Simulation summary

r2SCAN run on amorphous InGaZnO4 (cooled at 270 K/ps), Zn atom (neighbours O at 1.97, 1.99 and 2.07 Å; H at 1.63 Å; nearest metal Zn at 2.91 Å; 1.63 Å from the defect) at an O vacancy holding two H (charge +2; as one H on metal and a hydroxyl; the missing O was bonded to 2 In and 2 Zn; nearest metals Zn at 1.7 Å, Zn at 1.9 Å, In at 2.9 Å, In at 3.4 Å and Ga at 3.5 Å) (remark: such values missed their lab check; a learned potential made the glass; includes a lasting rearrangement of the glass) finished: ⁶⁷Zn NQCC (C_Q) = -17.9 MHz, EFG asymmetry parameter η = 0.87